{"formula": "TiTa2Se4", "sg": "C2/m", "case": "(010) surface, 8.5 Å film", "xc": "BEEF-vdW", "density of states within about 0.2 eV of the Fermi level [states/eV per atom]": 0.574, "spin polarisation near the Fermi level [%]": 26.56, "largest spin moment on one atom [μB]": 1.065}
{"formula": "TmS (thulium monosulfide)", "sg": "Fm-3m, no. 225", "case": "(001) face, t_film = 5.5 Å", "xc": "DFT (LDA)", "remark": "doubtful: the average over energy may be far from the value at the Fermi level itself, and can even change the other way", "density of states within about 0.2 eV of the Fermi level [states/eV per atom]": 7.744}
{"formula": "CoFeNi", "sg": "Pnma, no. 62", "case": "(001) face, t_film = 14.9 Å", "xc": "hybrid DFT (HSE06)", "density of states within about 0.2 eV of the Fermi level [states/eV per atom]": 0.261, "spin polarisation near the Fermi level [%]": -24.01, "largest spin moment on one atom [μB]": 3.410}
{"formula": "Al₃Ca₃PtSn₂", "sg": "P-62m, no. 189", "case": "(10-10) face, t_film = 6.3 Å", "xc": "DFT (r2SCAN)", "remark": "doubtful", "density of states within about 0.2 eV of the Fermi level [states/eV per atom]": 0.716}
{"formula": "Ag₂Cu₃", "case": "(101)-oriented slab, approx. thickness 8 Å, Ir instead of the outermost Ag", "xc": "DFT-PBEsol", "density of states within about 0.2 eV of the Fermi level [states/eV per atom]": 0.588}
{"formula": "CaGaPt", "sg": "P-6m2, no. 187", "case": "(11-20) face, t_film = 6.4 Å", "xc": "HISS", "density of states within about 0.2 eV of the Fermi level [states/eV per atom]": 0.446}
{"formula": "CGe₂", "sg": "I-4m2, no. 119", "xc": "DFT-PBEsol", "density of states within about 0.2 eV of the Fermi level [states/eV per atom]": 0.068}
{"formula": "BaNiZnAs2", "sg": "I-4m2", "case": "(100) surface, 6.1 Å film", "xc": "DFT-PBEsol", "density of states within about 0.2 eV of the Fermi level [states/eV per atom]": 0.709}